Computed values

InGaNSb [P3m1, no. 156]; r²SCAN; calculated density 6.401 g/cc; mean nearest-neighbour distance 2.360 Å; length of lattice vector a 3.432 Å; unit-cell parameter c 16.29 Å; d_avg (Ga site to first-shell neighbours) 2.031 Å
CsRb2ReO4 [I-42m, no. 121]; SCAN0; calculated min. direct gap 4.237 eV
Rb2TiWN4 [I-4], -1% biaxial strain in the (001) plane; SCAN+rVV10; electron effective mass m* 0.56 m₀
TeS2 [P-3m1]; HSE06+D3(BJ); calculated bandgap energy 0.6 eV
Sc4PtNi2Ga [R-3m]; PBEsol; K0 118 GPa
RbKC2O2 [Cmcm, no. 63], +1.5% [010] uniaxial strain; DD-r²SCANH; calculated bandgap energy 5.1 eV
L21 PrAg2In; PBEsol (remark: not the ground state); E_form -0.3 eV per atom
WTaTe4 [Cmm2, no. 35]; rev-vdW-DF2; density of electronic states g(E) within roughly 0.2 eV on either side of the Fermi level 0.577 states/eV per atom
CoNi5Te8 [F-43m, no. 216]; LDA; density of electronic states g(E) within roughly 0.4 eV on either side of the Fermi level 0.645 states/eV per atom
TiMoNiRu5 [Pmm2, no. 25]; PET-OMat-S (machine-learned potential); atomic volume 14 A^3/atom
MnCo2 [Fd-3m], on the lattice of TiCo2; PBEsol+SOC; net spin moment 2.2 μB per atom
PdPt4 [C2/m, no. 12], +1% strain along [010], no Poisson relaxation; r²SCAN; mean nearest-neighbour distance 2.766 Å; minimum distance from Pd to its nearest neighbors 2.771 Å; first-shell Pd bond distance (max.) 2.808 Å
In6N3PAs2 [P3m1, no. 156], P3m1 ordering, 17% unlike pairs; PET-MAD-S 1.6 (machine-learned potential); C44 27.51 GPa; Γ-point frequency of the computational cell's topmost phonon branch 552.4 1/cm; energy measured from that of the P3m1 ordering with an unlike-pair fraction of 33% -11.37 meV atom⁻¹; Poisson's ratio (Hill) 0.325; estimated Vickers hardness (empirical correlation) 5.053 GPa; isotropic aggregate VP 4.634 km/s
YCuF6 [R-3m, no. 166]; HSE06; calculated bandgap energy 3.1 eV
LaAgSeTe [R-3m, no. 166]; r²SCAN; harmonic mean of the directional hole effective masses 0.675 m₀
MnCo2Ga3 [P4/mmm, no. 123]; r²SCAN; density of electronic states g(E) within roughly 0.2 eV on either side of the Fermi level 0.404 states/eV per atom; near-EF spin polarization -24.28 %; largest on-site spin moment 3.299 μ_B
Pb2SnSTe2 [I4/mmm], at 1.5 GPa; PET-MAD-S 1.6 (machine-learned potential); atomic volume 31 A^3/atom
Cs3Cl2Br [P-6m2, no. 187], +1.6% [0001] uniaxial strain; LDA (remark: doubtful); harmonic mean of the directional hole effective masses 3.605 m₀
Cu4Se3 [I41/amd, no. 141]; LAK; calculated bandgap energy 0.0 eV
Hg3Zn2Se2Te3 [Imm2, no. 44]; AM05; calculated bandgap energy 0.0 eV
Pb [I4/mmm, no. 139]; PBEsol; C33 55.29 GPa; C44 20.06 GPa; Poisson's ratio (Hill) 0.382; isotropic aggregate VP 2.363 km/s; speed of sound (shear waves, polycrystal) 1.033 km/s; θD from elastic constants 111.8 K [lab value: Pb (Fm-3m): Poisson's ratio 0.45 (298 K), longitudinal speed of sound 1960 m/s, or 1.96 km/s (298 K, rolled), transverse speed of sound 690 m/s (298 K, rolled); Pb (phase not stated): Debye temperature 105 K (from elastic constants, T to 0 K)]
HfNi3Si4 [Pm, no. 6]; PET-OMat-S (machine-learned potential); atomic volume 14 A^3/atom
CoPd [R-3m], at 3 GPa; r²SCAN; density of electronic states g(E) within roughly 0.2 eV on either side of the Fermi level 0.970 states/eV per atom; Fermi velocity averaged over the Fermi surface 3.975 10⁵ m/s; near-EF spin polarization -74.07 %; largest on-site spin moment 2.103 μ_B [lab value: CoPd (phase not stated) at ambient pressure: ordered moment 2 μB (for Co, neutron diffraction)]
ScTa2Sn4 [I4/mmm, no. 139]; HSE06; wavenumber of the lowest-lying optical phonon at the Brillouin zone centre (negative if imaginary) -41.23 1/cm
Pd5Sn [Pmmn, no. 59]; LDA; density of electronic states g(E) within roughly 0.4 eV on either side of the Fermi level 0.788 states/eV per atom
CdSnCl6 [R-3, no. 148]; r²SCAN; E_form -1.2 eV per atom
CmPt2 [Fd-3m], at 12 GPa; N12; density of electronic states g(E) within roughly 0.2 eV on either side of the Fermi level 0.531 states/eV per atom; near-EF spin polarization -26.42 %; largest on-site spin moment 6.627 μ_B
C5Br8F4N2O [C2/c, no. 15]; r²SCAN+rVV10 (remark: without LO-TO splitting); highest phonon wavenumber at q = 0 (without LO–TO splitting) 1091 1/cm
Mn5Ir [P4/mmm, no. 123]; PBEsol+SOC (remark: doubtful); net spin moment 0.2 μB per atom
SrMg3Ge8O20 [Pm, no. 6]; HSE06; calculated bandgap energy 4.6 eV
Pt4Ni [I4/mmm]; PET-OMat-S (machine-learned potential); atomic volume 15 A^3/atom
VRuFe2 [P4/mmm, no. 123]; r²SCAN+SOC (remark: doubtful); net spin moment 1.0 μB per atom